{"formula": "ZnAlAsSe", "sg": "R3m, No. 160", "case": "(112̄0) surface", "xc": "r²SCAN", "surface energy [J/m²]": 0.6}
{"formula": "CuCo4Se8", "sg": "F-43m", "xc": "r²SCAN", "bulk modulus [GPa]": 72}
{"formula": "zirconium ruthenium carbide (ZrRu₃C)", "sg": "Pm3̄m, No. 221", "xc": "PBEsol", "resistivity at 300 K of a square wire 8 nm wide, with spin-orbit coupling [μΩ cm]": 34.5}
{"formula": "potassium mercury fluoride (K₃Hg₄F₁₂)", "sg": "Pm, No. 6", "xc": "r2SCAN+rVV10", "density [g/cm³]": 5.76, "energy above competing phases [meV/atom]": 34, "cohesive energy [eV/atom]": 2.88, "states at Fermi level [per eV per atom]": 0.31}